Simulation summary

Task: estimate the PBEsol+SOC result for Fe2YbGe2 [I4/mmm, no. 139] (antiferromagnetic order between adjacent (110) planes) (remark: 4f moments left out).
Answer: magnetic moment 0.00 μB/atom

Task: estimate the rev-vdW-DF2 result for NbCr2Se5S [Cm] (+1% uniaxial strain along [010], other dimensions held).
Answer: magnetic moment 0.55 μB/atom

Task: estimate the rev-vdW-DF2 result for VTiHfTe6 [P3m1, no. 156].
Answer: magnetic moment 0.13 μB/atom

Task: estimate the GGA-PBEsol result for Ni3Mn2 [R-3m, no. 166] (remark: doubtful: the run may have ended in a false, metastable or unconverged electronic or spin state).
Answer: magnetic moment 0.00 μB/atom